DFT results

* rhombohedral yttrium oxide fluoride, As$_{\mathrm{i}}$, with the pure elements as reservoirs: HSE06 (remark: a lower state may be missing; not checked against measurements) formation energy with Fermi level at valence band top (charge +1) 3.29 eV, formation energy with Fermi level at valence band top (charge -1) 10.82 eV